CdZnAsI (space group R3m) by DFT (PBEsol) (remark: doubtful) => second-order elastic constant C44 4.60 GPa, Poisson's ratio (Hill) 0.393, polycrystalline longitudinal sound velocity 2.717 km s⁻¹, polycrystalline transverse sound velocity 1.140 km s⁻¹, ΘD (elastic) 123.1 K
Li4SrN2 (space group I41/amd) by MACE-MPA-0+D3(BJ) (machine-learned potential) => second-order elastic constant C44 15.14 GPa, Poisson's ratio (Hill) 0.306, polycrystalline longitudinal sound velocity 6.131 km s⁻¹, polycrystalline transverse sound velocity 3.243 km s⁻¹, ΘD (elastic) 456.7 K
VWN2 (space group P-6m2) by MACE-MPA-0 (machine-learned potential) => second-order elastic constant C44 111.7 GPa, Poisson's ratio (Hill) 0.313
Fe5Co4Ni (space group P4/mmm) by PET-OMat-S (machine-learned potential) => second-order elastic constant C44 113.7 GPa, Poisson's ratio (Hill) 0.354